Calculated properties

Ti11Si5 (space group I422), neutral Ti vacancy | r²SCAN | ΔM_tot per vacancy 0.00 μB
Al18AsN17 (space group I-42d), neutral V(N) | r²SCAN | ΔM_tot per vacancy 1 μB